Simulation summary

Calculations on one S atom captured by the O monovacancy in O2Ru (space group No. 136) (S next to 3 Ru and 1 O) with DFT-r2SCAN (remark: run without spin, though r2SCAN would give the crystal moments) yield a nearest S–Ru separation of 2.11 Å, a nearest S–O separation of 2.55 Å and a S offset from the closest perfect-lattice O position (a vacancy) of 0.06 Å.